Calculated properties

## K₂HgI₄ (P4̄m2)
r2SCAN with spin-orbit coupling results
valence-band-edge valley splitting calculated with r²SCAN: 0.000 meV

## rock-salt CaTe (Fm-3m)
r2SCAN with spin-orbit coupling results
valence-band-edge valley splitting calculated with r²SCAN: 0.000 meV

## HgIn2Se4 (I-4)
r2SCAN with spin-orbit coupling results
valence-band-edge valley splitting calculated with r²SCAN: 0.000 meV

## NaPbLaI₃Br₃ (P3)
r2SCAN with spin-orbit coupling results
valence-band-edge valley splitting calculated with r²SCAN: 0.000 meV

## WSeBr4 (Cc)
r2SCAN with spin-orbit coupling results
valence-band-edge valley splitting calculated with r²SCAN: 86 meV

## AgBiHgI₆ (C2)
r2SCAN with spin-orbit coupling results
valence-band-edge valley splitting calculated with r²SCAN: 0.000 meV

## Ca₂MgTe₂I₂ (R3̄m)
r2SCAN with spin-orbit coupling results
valence-band-edge valley splitting calculated with r²SCAN: 0.000 meV

## InHSeS (Cmc2₁)
r2SCAN with spin-orbit coupling results
valence-band-edge valley splitting calculated with r²SCAN: 0.000 meV